Calculated properties

| crystal | space group | case | theory | average DOS within approximately ±0.4 eV of the Fermi level [states/eV per atom] |
|---|---|---|---|---|
| PtZn3 | Pmmn | point defect Pd_Pt, substitution level 1/8 | r2SCAN | 0.261 |
| La8Ge5Sb | I-4 | - | HSE06 | 0.515 |